r²SCAN+rVV10 run on orthorhombic Ac2BaPd3 (0 1 0) surface [Cmcm] finished: γ_surf = 0.39 J/m^2
r²SCAN+rVV10 run on rhombohedral KN3 (11-23) surface [R-3m] finished: γ_surf = 0.24 J/m^2
r2SCAN run on monoclinic Ca2Ge4Mg4Nd (1 0 0) surface [C2/m] finished: γ_surf = 0.82 J/m^2
r²SCAN+rVV10 run on NiPo [P63/mmc], (11-20) surface, no spin finished: γ_surf = 0.70 J/m^2
r2SCAN run on orthorhombic BaGeNi4 (0 1 0) surface [Cmmm], another termination, nonmagnetic calculation finished: γ_surf = 1.14 J/m^2
r²SCAN+rVV10 run on tetragonal Ge3LaRu (1 0 1) surface [I4mm] finished: γ_surf = 1.51 J/m^2
PBE run on Cs2Pt [P63/mmc], (10-11) surface (remark: perhaps lowered by a distortion) finished: γ_surf = 0.13 J/m^2
r2SCAN run on orthorhombic HfIrSi (2 0 1) surface [Pnma] finished: γ_surf = 2.48 J/m^2
r²SCAN+rVV10 run on trigonal BaRb2Te2 (01-13) surface [P-3m1] finished: γ_surf = 0.27 J/m^2
r2SCAN run on hexagonal CuS (20-21) surface [P6_3mc] finished: γ_surf = 0.57 J/m^2
r²SCAN+rVV10 run on tetragonal Au2IrY2 (0 0 1) surface [I4/mmm] finished: γ_surf = 1.47 J/m^2
r2SCAN run on cubic HRh (1 1 1) surface [Fm-3m] finished: γ_surf = 1.26 J/m^2
r2SCAN run on tetragonal CeOs2Si2 (0 0 1) surface [I4/mmm] finished: γ_surf = 1.60 J/m^2
r²SCAN+rVV10 run on cubic Rh8Th3Y5 (1 1 1) surface [Pm-3m] finished: γ_surf = 1.49 J/m^2
r²SCAN+rVV10 run on LuRu [Pm-3m], (110) surface finished: γ_surf = 2.15 J/m^2
PBE run on La2Ir3Al [R-3m], (10-11) surface finished: γ_surf = 1.30 J/m^2
r2SCAN run on alpha-Si3Ta5 (1 1 1) surface finished: γ_surf = 2.51 J/m^2
r2SCAN run on orthorhombic IrPtSi (0 0 1) surface [Pnma] finished: γ_surf = 1.78 J/m^2
PBE run on tetragonal KPb2Rh2 (0 0 1) surface [I4/mmm] finished: γ_surf = 0.26 J/m^2
r2SCAN run on trigonal LaOs3W3Zr2 (0001) surface [P-3m1] finished: γ_surf = 1.49 J/m^2
r2SCAN run on hexagonal N2OsRe4Ti (0001) surface [P-6m2] finished: γ_surf = 2.90 J/m^2
r2SCAN run on orthorhombic LaSi (0 1 0) surface [Cmcm] finished: γ_surf = 0.71 J/m^2
r2SCAN run on Al3BPN3 [P3m1], (11-21) surface finished: γ_surf = 2.33 J/m^2
r2SCAN run on PtCu [Pm-3m], (100) surface finished: γ_surf = 2.10 J/m^2